Task: estimate the rSCAN result for Na4OBr2 [I4/mmm] (remark: doubtful: it includes the strain energy of another functional's geometry).
Answer: formation energy from the elements -1.69 eV/atom

Task: estimate the PET-OMat-S (machine-learned potential) result for In3Rh7 [C2/m].
Answer: formation energy from the elements -0.16 eV/atom

Task: estimate the hybrid DFT (HSE06) result for Pt2Ti2Mg [P4/mbm] (remark: doubtful: it includes the strain energy of another functional's geometry).
Answer: formation energy from the elements -0.88 eV/atom

Q: What does r²SCAN+rVV10 give for a sheet of Ge2SnF8 [C2/m] (1 layer)?
A: The formation energy from the elements is -2.39 eV/atom.